With ωB97M-V/SMD//B3LYP-D4 with 12 explicit outer waters, we obtain for aqueous-phase [Ta(C₄H₄O₆)(OH)₃(H₂O)] (octahedral, singlet, ligand bound by 1 alcohol O and 1 carboxyl O, protonated at alcohol O and carboxyl O; ligand, in any protonation state: L-tartrate) a total charge on the outer waters from IAO population analysis of 0.13 e.
With DFT-HSE06, we obtain for magnesium-doped Hf₀.₅Zr₀.₅O₂ in the polar Pca2_1 phase, Mg on 6.25% of cation sites with compensating V_O on 3.12% of O sites (stress-free, one quasi-random Hf15Zr15Mg2O62 cell, single domain, axis 1 the long one and 3 along the polarization as counted from fluorite) (remark: not checked against measurements) an elastic tensor component C44 of 78 GPa, an elastic tensor component C55 of 74 GPa and an elastic tensor component C66 of 102 GPa.
With DFT-r2SCAN, we obtain for nickel monoaluminide (Pm-3m) (in uniaxial strain normal to (100), lateral lattice held) (remark: run without spin, though a magnetic state lies lower at the highest stress; past the first instability in r2SCAN) a length of the most stretched Ni–Ni bond at 39% tensile strain of 3.976 angstrom, a length of the most stretched Ni–Ni bond at 42% tensile strain of 4.062 angstrom, a length of the most stretched Ni–Ni bond at 45% tensile strain of 4.148 angstrom, a length of the most stretched Ni–Ni bond at 48% tensile strain of 4.233 angstrom, a length of the most stretched Ni–Ni bond at 51% tensile strain of 4.319 angstrom and a length of the most stretched Ni–Ni bond at 54% tensile strain of 4.405 angstrom.
With RPA@PBEsol//r²SCAN+rVV10, we obtain for CO at the mono-H-terminated Si(111) surface, one H per topmost Si (coverage 0.87 per nm², intact) (remark: not checked against measurements) a ΔE_ads (negative means binding) of -0.04 eV.
Calculations on the gas-phase insertion TiCpCl3 + SiCl2 → Ti(SiCl3)CpCl2 with transition-state theory with Eckart tunneling on ωB97M-V//ωB97X-D3(BJ) (remark: this method missed its lab check on rates; overstated, as the saddle lies below the reactants; may be far slower at low pressure) yield a log10 of the bimolecular rate constant in cm³/(molecule·s) at 100 °C (high-pressure limit) of -14.8, a log10 of the bimolecular rate constant in cm³/(molecule·s) at 200 °C (high-pressure limit) of -15.1, a log10 of the bimolecular rate constant in cm³/(molecule·s) at 300 °C (high-pressure limit) of -15.3 and a log10 of the bimolecular rate constant in cm³/(molecule·s) at 400 °C (high-pressure limit) of -15.4.
Calculations on the reaction Si-O + H2O → Si-OH + H-O of one molecule with one Si-O bond in amorphous organosilicate dielectric (SiCOH) averaging 0.33 methyl groups per silicon atom (simulated as Si₃₀C₁₀O₅₅H₃₀) (at one 1.62 Å bond picked as typical, with the attacked Si bonded to 4 O, and the leaving O to 2 Si at an angle of 132° to the bond) with transition-state theory on r²SCAN+rVV10 (remark: not checked against measurements; the glass is a bond-switching model; no tunnelling or back reaction) yield a common logarithm of the preexponential factor A in s⁻¹ (T = 900 °C, zero-point contribution included) of 11.5.
With r²SCAN+rVV10, we obtain for wurtzite-type AlN with strontium substituted on 4.17% and hafnium on 4.17% of the cation sites (stress-free, one quasi-random Al44Sr2Hf2N48 cell, single domain) a clamped-ion contribution to the piezoelectric constant e33 of -0.46 C/m2, an e33^int of 2.15 C/m2 and a frozen-ion elastic constant C33 of 439 GPa.
Calculations on a free-standing (101) slab of tetragonal (P42/nmc) ZrO₂ with 6 cation layers (indexed on a 3.6 × 3.6 × 5.2 Å cell, bare, doped with 2 La for Zr and 1 O vacancy per 45 Å² cell, dopants in the second cation layer) with r²SCAN on r²SCAN+rVV10 geometries (remark: not checked against measurements; the doped film is only metastable) yield a La solution energy with hexagonal La₂O₃ as reactant and monoclinic ZrO₂ as product of -0.304 eV per La and a ΔE_vac(doped) − ΔE_vac(undoped) with ΔE_vac taken as dopant-side face minus far face of -1.24 eV.
Calculations on SiCl₄ on hydroxyl-covered α-Al₂O₃ (1-102) with μ1-OH and bridging OH densities of 4.1 and 4.1 nm⁻², respectively (coverage 0.82 per nm², reacted: split into SiCl3 (on O) and Cl (on Al), 1 Si-Cl bond opened) with RPBE-D3//r²SCAN+rVV10 (remark: not checked against measurements; other products may be lower) yield an E_ads for reactive adsorption from the gas phase (negative if exothermic) of -1.51 eV.
With LAK on r²SCAN geometries, we obtain for an O atom (bonded to 1 In, 1 Ga and 1 Zn; 2.56 Å from the defect) at an O vacancy holding one H (charge -1; as H on metal; the missing O was bonded to 1 In, 1 Ga and 1 Zn; nearest metals Zn at 1.5 Å, Ga at 1.9 Å, In at 2.2 Å, Zn at 2.7 Å and In at 3.1 Å) in amorphous InGaZnO₄ with a low mass density of 5.24 g cm⁻³ (remark: such values missed their lab check; a learned potential made the glass; metals trap two of the electrons, and in HSE06 such forms are almost never as stable as charge +1) a ¹⁷O C_Q of 4.96 MHz.
Calculations on diffusion of Be-site Cu via Be vacancies in wurtzite beryllium monoxide (path: the lowest for long-range travel within one plane, charge -2) with DFT-r2SCAN (remark: a rival form or path lies close; the supercell may bias an open shell's anisotropy; not checked against measurements) yield a ΔP_min, lowest principal value of the transition-state elastic dipole tensor less the orientational average of the ground-state one (P > 0 for expansion) of -5.1 eV, a second-largest eigenvalue of the migration dipole tensor P_sad − ⟨Pgs⟩, ground state averaged over its orientations, positive sign for dilation of -3.3 eV and a maximum eigenvalue of the elastic dipole difference P_saddle − ⟨Pgs⟩, with ⟨ ⟩ the average over orientations (positive = expansive) of 9.0 eV.
With CCSD(T)//ωB97X-D3(BJ), we obtain for the gas-phase dissociative electron attachment e⁻ + HfMeF → HfF⁻ + CH3 (remark: not checked against measurements; the spin-orbit correction may lower a closed shell slightly too much) a thermochemical onset at 0 K of 2.82 eV.
Calculations on antipolar orthorhombic Pbca HfO₂ with a titanium cation fraction of 6.25% (clamped to the polar phase's (111) plane at -1% biaxial strain, in its own lowest orientation, one quasi-random Hf30Ti2O64 cell) with DFT (LDA) (remark: not checked against measurements) yield a shortest lattice parameter of the pseudocubic cell of 4.918 angstrom, an intermediate pseudocubic lattice constant of 4.969 angstrom and a longest pseudocubic lattice parameter of 5.146 angstrom.
Calculations on an interstitial Pt atom (Ptᵢ) in β-trisilicon tetranitride (P6₃/m) (charge -2, atom: Pt with 5 Si at 2.47 to 3.10 Å and 9 N at 2.65 to 2.97 Å, part of the defect) with r²SCAN ΔSCF (remark: such values missed their lab check, which had only other elements) yield a Pt 4f binding energy minus that of platinum substituting for silicon in charge state 0 of -5.16 eV, a Pt 4f initial-state CLS vs. Pt_Si (q = 0) of -5.55 eV and a final-state screening term in ΔEB(Pt 4f) relative to Pt_Si(q = 0) of 0.39 eV.
With LDA + Kubo-Greenwood on PBEsol geometries, we obtain for a random distribution of tantalum vacancies in tantalum trialuminide (I4/mmm) (D022 structure, 6.2 per 100 lattice sites, or 25% of the Ta sites, atoms at rest, averaged over directions) (remark: not checked against measurements; the true value may be far higher, owing to localization; the host has few or slow carriers, so it may be off severalfold; spin-orbit coupling, which is left out, would probably raise it) an electrical resistivity in the T → 0 limit of 290 μΩ cm and a ratio of residual resistivity ρ0 to defect content of 46 μΩ cm per % of sites.
With DFT-r2SCAN, we obtain for a Fe-on-Si substitution (FeSi) in 4H-carborundum (P6₃mc) (in its lowest form at each charge) (remark: not checked against measurements) a defect relaxation volume in charge state -1 at EF = E_VBM of 4.3 Å³, a V_rel (q = -1, EF = CBM) of 4.0 Å³, a strain derivative of the defect formation energy, dE_f/dε, for biaxial tension in the (001) plane, q = -1, EF at the VBM of -79 meV/% and a strain derivative of the defect formation energy under uniaxial tension along [100], charge state -1, Fermi level at the VBM of -32 meV/%.